Simulation summary

Q: What does rev-vdW-DF2//r²SCAN+rVV10 give for the reaction N-H* + W(NtBu)2(NMe2)2 → N-W(NtBu)2(NMe2)* + HNMe2 (first ligand exchange) on β-Si3N4(0001) with 6.0 surface NH2 and 6.0 surface NH species per square nanometre (1.50 nm² cell) (remark: r2SCAN+rVV10 missed its lab check on barriers)?
A: The surface reaction barrier from the adsorbed reactant, E_act is 0.99 eV, the transition-state energy relative to the separated reactants is 0.31 eV, the activation energy of the reverse reaction starting from the adsorbed products is 0.65 eV and the overall activation energy, largest rise from any state to a later one, with desorption included is 0.99 eV.

Q: What does RPBE give for Al_ads on the Al/Cu-terminated (100) surface of CuAl (C2/m) (ideal cut, lowest-energy termination, cell with β = 125°) (remark: the same calculation in r2SCAN missed its lab check on pure metals' adatoms; this ideal face wouldn't be stable in equilibrium)?
A: The hopping barrier along [0-10] is 0.21 eV and the E_f + E_m, diffusion ∥ [0-10], stoichiometric, 300 °C is 0.59 eV.

Task: estimate the transition-state theory on PBEsol with r²SCAN+rVV10's prefactor result for an isolated Cu adatom on Mo(110) whose top layer contains Zn at a fraction of 1/4 (remark: not checked against measurements; the added element's arrangement is assumed).
Answer: surface-diffusion hop rate per path, lowest-barrier direction, 25 °C 120000 s⁻¹, surface-diffusion hop rate per path, lowest-barrier direction, 100 °C 3.4e+06 s⁻¹, surface-diffusion hop rate per path, lowest-barrier direction, 250 °C 1.5e+08 s⁻¹ and surface-diffusion hop rate per path, lowest-barrier direction, 400 °C 1.3e+09 s⁻¹

Q: What does optB88-vdW//PBE0-D3(BJ) give for the gas-phase reaction SiH3OCH(CH3)2 → CH3CHCH2 + SiH3OH (remark: not checked against measurements)?
A: The ΔH_rxn at 298 K is 60.5 kJ/mol.

Q: What does PBEsol + a wind-force scattering model give for the exchange of a solute Ru atom with a neighboring Cu vacancy in cubic Cu (Fm-3m) (2.53 Å jump with fractional vector 0, 0.5, 0.5) (remark: the same calculation in r2SCAN missed its lab check; not relaxed in its magnetic state)?
A: The electron-wind parameter K = ρZ_wind for I ∥ jump vector, counted negative when the wind drives the atom along the electron flow is -713 uOhm cm.

Q: What does rev-vdW-DF2 give for loss of one H atom from adsorbed CH2NH2 to the surface, forming CHNH2* and H*, on Si-terminated NbSi2(10-12) (remark: the surface itself rearranges)?
A: The C-H bond length in the transition state (breaking bond) is 1.70 angstrom, the transition-state imaginary-mode wavenumber with immobile slab atoms, sign dropped is 995 cm-1, the q_Bader(ads) at the TS is -1.04 e and the ZPE correction to the forward barrier is -0.18 eV.

Q: What does PBE0-D3(BJ)//ωB97X-D3(BJ) give for the gas-phase dissociation SiH3(nBu) → SiH3 + nBu (remark: not checked against measurements)?
A: The BDE at 0 K is 3.46 eV.

Task: estimate the one-shot HSE06 on r²SCAN+rVV10 orbitals and geometries result for a free-standing ZrO2 slab (parent phase: monoclinic P21/c, orientation: (111), cation layers: 5) (with 2 × (O replaced by 2 F) on each face per 49 Å² cell) (remark: not checked against measurements; the k-mesh can miss a band edge).
Answer: two-surface average ionization energy (IE) 9.22 eV, electron affinity referenced to the mean vacuum level of the two surfaces 3.73 eV and computed bandgap energy (counting any surface states) 5.5 eV

Task: estimate the PBEsol ΔSCF on HSE06 geometries result for a Zr atom (bonded to 6 O at 2.04 to 2.25 Å; 2.3 Å from the defect's centre; 1.0 Å into the orthorhombic Hf0.5Zr0.5O2 from the interface) at an O vacancy (charge -1; spin moment 1 μB; 0.3 Å into the orthorhombic Hf0.5Zr0.5O2 from the interface) in a stack of o-phase Hf0.5Zr0.5O2(100) on an amorphous SiO2 layer (remark: atoms' shifts narrowly missed their lab check; one small model of the interface; the alloy is an ordered stand-in).
Answer: initial-state component of the Zr 3d CLS vs. the same atom in the defect-free cell -0.71 eV

Task: estimate the scalar-relativistic CCSD(T) result for an isolated pair of neutral Cl and Cr atoms (lowest electronic state found, relative to the separate atoms) (remark: not checked against measurements; less sure, as one determinant describes the pair poorly).
Answer: pair potential V(r) at r = 2 Å -3.410 eV

Q: What does PBEsol on HSE06 geometries give for C_O in rock-salt MgO (charge +1, spin 3/2, about Oh symmetry)?
A: The total spin population on the C atoms is 2.05 electrons, the total spin population on the Mg atoms is 0.29 electrons and the total spin population on the O atoms is 0.66 electrons.

Task: estimate the r²SCAN on HSE06 geometries result for Vac_Ge in zinc-blende Si0.5Ge0.5 (an ordered alloy, charge -3, spin 1/2, about C2v symmetry, nucleus: Si with 3 Ge at 2.47 to 2.56 Å and 1 Si at 2.73 Å, with the most spin, mean of 2 alike) (remark: a lower, rearranged state exists; the state is in doubt).
Answer: Voronoi atomic spin population ρ 0.179 electrons

Task: estimate the r²SCAN+rVV10 result for wurtzite GaN alloyed with Lu at 8.33% of the cation sites ((0001) film at +3% biaxial strain, one quasi-random Ga44Lu4N48 cell, uniform polarization reversal through the layered hexagonal structure).
Answer: mean anion displacement between the two polarization states, relative to the cations 1.148 angstrom and effective charge of an anion over its travel -3.09 e

Task: estimate the r²SCAN + SOC result for tetragonal Pd4S (P-421c) (r2SCAN structure).
Answer: average Fermi velocity 2.93 ×10⁵ m/s

Q: What does CCSD(T)//PBE0-D3(BJ) give for the gas-phase reaction In(NEt2) → In(NHEt) + C2H4 (remark: not checked against measurements)?
A: The heat of reaction at 298 K (ΔH, negative if exothermic) is 79.3 kJ/mol.

Task: estimate the PBEsol (partly with r²SCAN force constants) + T-matrix and Boltzmann transport result for Fe_Si in 4H-CSi (P63mc) (4H polytype, hexagonal (h) Si site, charge -1, 5 unpaired electrons, no free-carrier scattering, 1e20 defects/cm³, averaged over directions) (remark: the same calculation in r2SCAN missed its lab check on dopants that give free carriers; leaves out scattering by the defect's spin or reorientation).
Answer: lattice thermal conductivity at 300 K with defect scattering from the mass difference only 277 W/mK

Q: What does RPBE give for a Σ3 asymmetric tilt grain boundary joining (441) and (225) planes about a [1-10] tilt axis in CsCl-type IrAl (remark: not checked against measurements)?
A: The grain boundary energy is 1.215 J m-2.

Q: What does DFT-PBEsol give for wurtzite-structure AlN containing 16.7 at.% zinc and 16.7 at.% silicon relative to total cations ((0001) film at +2% biaxial strain, one quasi-random Al32Zn8Si8N48 cell) (remark: the same calculation in r2SCAN+rVV10 missed its lab check)?
A: The square of the thickness-mode electromechanical coupling factor k_t is 8.3 %.

Q: What does PBEsol ΔSCF on HSE06 geometries give for a Si atom (bonded to 3 O at 1.61 to 1.64 Å and 1 Si at 2.41 Å; 1.2 Å from the defect's centre; 3.3 Å into the amorphous SiO2 from the interface) at an O vacancy (charge 0; 2.7 Å into the amorphous SiO2 from the interface) in a stack of Si0.75Ge0.25(001)/SiO2 heterostructure with the Si0.75Ge0.25 epitaxially strained to Si (remark: atoms' shifts narrowly missed their lab check; one small model of the interface; the alloy is an ordered stand-in; the frozen core made Si's shifts 12% too large in test molecules)?
A: The E_B(Si 2p, with defect) − E_B(Si 2p, same atom without defect) is -0.69 eV, the initial-state component of the Si 2p CLS vs. the same atom in the defect-free cell is -0.13 eV and the final-state contribution to the Si 2p core-level shift relative to the same atom without the defect is -0.56 eV.

Q: What does RPBE on rescaled rev-vdW-DF2 geometries give for a substitutional O impurity at a lattice site 4.5 Å beneath the (111) surface of Pd (O relaxes off the site) (remark: the same calculation in rev-vdW-DF2 missed its lab check on pure metals)?
A: The substitutional formation energy E_f (μ_O from gaseous H2O minus H2, μ_Pd from bulk solid Pd) is 3.52 eV.

Task: estimate the B2GP-PLYP-D3(BJ)//ωB97X-D3(BJ) result for the gas-phase dissociative ionization e⁻ + Mo(NMe2)4 → Mo(NMe2)3 + NMe2⁺ + 2 e⁻ (remark: not checked against measurements; a ground state's spin is unsure; the ion is taken intact, though it has a lower isomer).
Answer: thermochemical onset at 0 K 11.96 eV

Q: What does DFT-r2SCAN give for an extra Ru atom in amorphous Ni55W45 (relaxed from the largest voids, mean over sites) (remark: a learned potential made the glass)?
A: The q_Bader(Ru) at the lowest-barrier saddle point is -0.51 e, the volume of the Bader basin of Ru at the easiest hop's saddle is 15.9 Å³, the magnetic moment of Ru at the saddle point of the jump with the lowest migration barrier is 0.0 Bohr magnetons and the NN distance of Ru (saddle point, lowest-barrier hop) is 2.36 angstrom.

Q: What does r²SCAN+rVV10 give for wurtzite-structure AlN containing 16.7 at.% calcium and 16.7 at.% silicon relative to total cations ((0001) film at +1% biaxial strain, one quasi-random Al32Ca8Si8N48 cell, single domain) (remark: not checked against measurements)?
A: The piezoelectric modulus e33 is 1.26 C/m2, the piezoelectric modulus e31 is -0.49 C/m2, the piezoelectric modulus e15 is -0.29 C/m2 and the piezoelectric stress constant e31,f of a clamped thin film is -0.94 C/m2.

Task: estimate the HSE06 on r²SCAN+rVV10 geometries result for the (10-10)-oriented 180° wall in LiNbO3 (R3c) (the X wall, at -2% biaxial strain across the polar axis) (remark: not checked against measurements).
Answer: computed bandgap energy (of a single domain, on the supercell's k-mesh) 5.0 eV, computed bandgap energy (with the walls, on the supercell's k-mesh) 4.2 eV, VBM shift relative to a single domain 0.18 eV and conduction band edge energy referenced to the single-domain conduction band edge -0.61 eV

Q: What does LDA on r²SCAN+rVV10 geometries give for a free-standing (110) film of 2 cation layers cut from tetragonal (P42/nmc) HfO2 (indexed on a 3.6 × 3.6 × 5.2 Å cell, with 2 × (O replaced by 2 F) on each face per 26 Å² cell) (remark: not checked against measurements; the film left that phase as it relaxed, and what it became depends on the search)?
A: The excess energy normalised to surface area, averaged over both sides, taking the crystal and free HF and H2O at 0 K as zero is -1.595 J m-2, the formation energy relative to bulk monoclinic P21/c and gas-phase HF and H2O at 0 K is -1179.8 meV per cation and the absolute difference in E_vac between the top and bottom surfaces is 0.00 eV.

Task: estimate the DFT (LDA) result for perovskite SrTiO3 ((111) film clamped to the lattice of BaSnO3, space group Cc, pseudocubic axes a ≤ b ≤ c, single domain at 0 K and fixed strain) (remark: the same calculation in r2SCAN+rVV10 missed its lab check; the cell is polar, so this may be a frozen ferroelectric's response; omits the quantum motion that keeps real SrTiO3 non-polar).
Answer: smallest eigenvalue of the static dielectric tensor 29.1, middle eigenvalue of the static dielectric tensor 38.3 and maximum principal static relative permittivity 86.2

Task: estimate the DFT-PBEsol result for wurtzite GaN alloyed with Gd at 8.33% of the cation sites ((0001) film at +1% biaxial strain, one quasi-random Ga44Gd4N48 cell, single domain) (remark: not checked against measurements).
Answer: piezoelectric modulus e33 1.19 C/m2, piezoelectric modulus e31 -0.40 C/m2, piezoelectric modulus e15 -0.24 C/m2 and piezoelectric stress constant e31,f of a clamped thin film -0.79 C/m2

Task: estimate the scalar-relativistic PBE0 result for an isolated neutral Zr–Hg atom pair (lowest electronic state found, relative to the separate atoms) (remark: not checked against measurements).
Answer: pair potential V(r) at r = 0.35 Å 10753.3 eV, pair potential V(r) at r = 0.4 Å 7404.5 eV, pair potential V(r) at r = 0.45 Å 5181.2 eV, pair potential V(r) at r = 0.5 Å 3686.9 eV, pair potential V(r) at r = 0.6 Å 2012.6 eV and pair potential V(r) at r = 0.7 Å 1177.6 eV

Q: What does PBEsol ΔSCF on r²SCAN+rVV10 geometries give for a C atom (bonded to 3 H and C; one of 3 alike) of intact adsorbed tBuNH2 on bare, unpassivated (110) NiAl (coverage 1.08 per nm²) (remark: its lab check passed, but had no case like this; the hole is probably overscreened in this small cell)?
A: The C 1s XPS peak position on a Fermi-referenced binding-energy scale calibrated with one measured line is 285.06 eV.

Task: estimate the CCSD(T)//ωB97X-D3(BJ) result for ReO(NH2) → Re(NH2) + O (gas phase) (remark: not checked against measurements; some of this molecule's thresholds have a large triples correction).
Answer: BDE at 0 K 6.76 eV

Q: What does r²SCAN-D4//ωB97X-D3(BJ) give for the gas-phase atomization of SiI to Si + I (remark: not checked against measurements)?
A: The BDE at 0 K is 3.13 eV.

Q: What does DFT-r2SCAN give for a Ga atom (neighbours O at 1.82, 1.88 and 1.92 Å; nearest metal Zn at 3.17 Å; 1.9 Å from the defect) with the most spin in its sphere at an O vacancy (charge +1; the missing O was bonded to 1 In, 1 Ga and 1 Zn; nearest metals Ga at 1.9 Å, Zn at 2.3 Å, In at 2.5 Å, Ga at 3.2 Å and Zn at 3.2 Å) in In-Ga-Zn oxide (amorphous, 1:2:1 metal atomic ratio) (remark: not checked against measurements; a learned potential made the glass; this method's Ga and In couplings were 30 to 70% too small in two measured radicals; the isotropic part lacks core polarization; this form is never the stable one in HSE06)?
A: The ⁶⁹Ga Fermi-contact hyperfine constant is 2064 MHz, the smallest-magnitude ⁶⁹Ga A-tensor principal value is 2007 MHz, the gallium-69 principal hyperfine parameter A of intermediate magnitude is 2008 MHz and the ⁶⁹Ga HFC tensor principal value of greatest magnitude is 2176 MHz.